With TASK, we obtain for near-interface oxygen vacancy in a-ZrO₂/a-Al₂O₃ (distance to interface 1 = 3.2 Å, in a-ZrO₂, Zr coordination number 3) (remark: one site in one model; a metastable level in HSE06; the glass itself may hold the carrier; the same calculation in HSE06 missed its lab check) a (+1/0) charge transition level above the a-ZrO₂ VBM of 4.01 eV. With HSE, we obtain for near-interface oxygen vacancy in a-ZrO₂/a-SiO₂ (distance to interface 2 = 4.0 Å, in a-ZrO₂, Zr coordination number 3) (remark: one site in one model; the glass itself may hold the carrier; this method missed its lab check) a (0/-1) charge transition level above the a-ZrO₂ VBM of 4.77 eV, a conduction band minimum of amorphous ZrO₂ minus the (0/-1) charge transition level of 0.29 eV, a (0/-1) charge transition level above the a-SiO₂ VBM of 5.30 eV and a conduction band minimum of amorphous SiO₂ minus the (0/-1) charge transition level of 2.17 eV.